| crystal | system | method | remark | dissociation energy at 0 K [eV] |
|---|---|---|---|---|
| the gas-phase dissociation SiHFBrI → SiFBrI + H | - | ωB97M-V//ωB97X-D3(BJ) | not checked against measurements | 3.82 |
| gas-phase MnS$_2$ fragmenting into MnS and atomic sulfur | - | ωB97M-V//ωB97X-D3(BJ) | not checked against measurements; spin-contaminated | 3.02 |
| the gas-phase dissociation BCl(NH2)2 → BCl(NH2) + NH2 | - | PBE0-D3(BJ)//ωB97X-D3(BJ) | not checked against measurements | 5.36 |
| gas-phase dissociation AlMe(SMe) → AlMe + SMe | - | r²SCAN-D4//ωB97X-D3(BJ) | not checked against measurements | 2.57 |
| gas-phase dissociation AlMe2(OH) → AlMe(OH) + CH3 | - | CCSD(T)//ωB97X-D3(BJ) | not checked against measurements | 3.53 |
| gas-phase dissociation ZrCpMe3 → ZrCpMe2 + CH3 | - | PBE0-D3(BJ)//ωB97X-D3(BJ) | not checked against measurements | 2.99 |
| gas-phase TaS$_2$ fragmenting into TaS and atomic sulfur | - | B2GP-PLYP-D3(BJ)//ωB97X-D3(BJ) | not checked against measurements; a ground state's spin is unsure | 5.40 |
| MoO$_2$(NH$_2$) + NH$_2$ dissociation channel of the isolated MoO$_2$(NH$_2$)$_2$ molecule | - | PBE0-D3(BJ)//ωB97X-D3(BJ) | not checked against measurements | 3.73 |
| the gas-phase dissociation La(iPr-fmd) → La + iPr-fmd | iPr-fmd: N,N'-diisopropylformamidinato | B2GP-PLYP-D3(BJ)//ωB97X-D3(BJ) | not checked against measurements; a ground state's spin is unsure; spin-contaminated; an atom's spin-orbit lowering may be too small | 4.73 |
| the gas-phase dissociation dmamp → (CH3)2NCH2C(CH3)2 + O | parent molecule: 1-dimethylamino-2-methyl-2-propoxyl radical | B2GP-PLYP-D3(BJ)//ωB97X-D3(BJ) | not checked against measurements | 3.72 |
| CoH(CO) + CO dissociation channel of the isolated CoH(CO)$_2$ molecule | - | PBE0-D3(BJ)//ωB97X-D3(BJ) | not checked against measurements | 0.99 |
| gas-phase ReO$_3$ fragmenting into ReO$_2$ and atomic oxygen | - | CCSD(T)//ωB97X-D3(BJ) | not checked against measurements; some of this molecule's thresholds have a large triples correction | 6.51 |
| gas-phase CrOCl$_3$ fragmenting into CrCl$_3$ and atomic oxygen | - | CCSD(T)//ωB97X-D3(BJ) | not checked against measurements; some of this molecule's thresholds have a large triples correction | 4.43 |
| GaCl$_3$ + C$_2$H$_4$ dissociation channel of the isolated GaCl$_3$(C$_2$H$_4$) molecule | - | B2GP-PLYP-D3(BJ)//ωB97X-D3(BJ) | not checked against measurements | 0.48 |
| the gas-phase dissociation GeHF → GeF + H | - | B2GP-PLYP-D3(BJ)//ωB97X-D3(BJ) | not checked against measurements | 2.74 |
| gas-phase dissociation Sb(vinyl) → Sb + C2H3 | - | B2GP-PLYP-D3(BJ)//ωB97X-D3(BJ) | not checked against measurements | 2.47 |
| gas-phase GeOF fragmenting into GeF and atomic oxygen | - | ωB97M-V//ωB97X-D3(BJ) | not checked against measurements | 3.94 |
| gas-phase dissociation Re(OMe) → Re + OCH3 | - | CCSD(T)//ωB97X-D3(BJ) | not checked against measurements | 2.72 |
| gas-phase dissociation allyl → CH2=C=CH2 + H | parent molecule: allyl radical | CCSD(T)//ωB97X-D3(BJ) | not checked against measurements | 2.40 |
| gas-phase dissociation Ti(NMe2)(OH)2 → Ti(NMe2)(OH) + OH | - | PBE0-D3(BJ)//ωB97X-D3(BJ) | not checked against measurements | 5.14 |
| reaction Ir(OAc)(g) → Ir(g) + OAc(g) | - | PBE0-D3(BJ)//ωB97X-D3(BJ) | not checked against measurements; a ground state's spin is unsure | 2.92 |
| gas-phase dissociation CoCp(CO)2 → Co(CO)2 + Cp | - | r²SCAN-D4//ωB97X-D3(BJ) | not checked against measurements | 3.78 |
| gas-phase SbF$_3$ fragmenting into SbF$_2$ and atomic fluorine | - | r²SCAN-D4//ωB97X-D3(BJ) | not checked against measurements | 4.98 |
| Hf(OH) + OH dissociation channel of the isolated Hf(OH)$_2$ molecule | - | CCSD(T)//ωB97X-D3(BJ) | not checked against measurements | 5.67 |
| gas-phase CHClBrI fragmenting into CHBrI and atomic chlorine | - | ωB97M-V//ωB97X-D3(BJ) | not checked against measurements | 3.18 |
| Te–F bond in gas-phase TeF | - | PBE0-D3(BJ)//ωB97X-D3(BJ) | not checked against measurements | 3.43 |
| gas-phase dissociation AlCl2(NHMe) → AlCl(NHMe) + Cl | - | CCSD(T)//ωB97X-D3(BJ) | not checked against measurements | 5.10 |
| the gas-phase dissociation AsF2Br → AsFBr + F | - | PBE0-D3(BJ)//ωB97X-D3(BJ) | not checked against measurements | 4.55 |
| the gas-phase dissociation GeCl2(PH3) → GeCl2 + PH3 | - | ωB97M-V//ωB97X-D3(BJ) | not checked against measurements | 0.34 |
| the gas-phase dissociation SiHFClBr → SiFClBr + H | - | r²SCAN-D4//ωB97X-D3(BJ) | not checked against measurements | 3.73 |
| gas-phase dissociation SiMe2(NH2)2 → SiMe(NH2)2 + CH3 | - | ωB97M-V//ωB97X-D3(BJ) | not checked against measurements | 4.04 |
| the gas-phase dissociation WClBr4 → WBr4 + Cl | - | r²SCAN-D4//ωB97X-D3(BJ) | not checked against measurements | 2.81 |